Calculated properties

1. YNi in P63/mmc: rev-vdW-DF2+SOC DOS near EF (about ±0.2 eV) 0.610 states/eV per atom
2. TiAl3-type VPt3, -3% uniaxial deformation along [001], cell otherwise fixed: TM DOS near EF (about ±0.2 eV) 0.905 states/eV per atom, average Fermi velocity 3.108 10⁵ m/s, spin polarization near the Fermi level 32.92 %, highest spin moment of any atom 0.563 μ_B [measured: unstrained VPt3 (phase not stated): ordered moment = 1 μB (for V, 1.7 K, atomically ordered)]
3. Cr3Pd in Pm-3n: DFT (LDA) (remark: doubtful) DOS near EF (about ±0.2 eV) 1.400 states/eV per atom
4. MnSe2 in R-3m: DFT (LDA) DOS near EF (about ±0.2 eV) 0.626 states/eV per atom, spin polarization near the Fermi level -27.37 %, highest spin moment of any atom 2.777 μ_B [measured: MnSe2 (pyrite, Pa-3): ordered moment = 5 μB (for Mn)]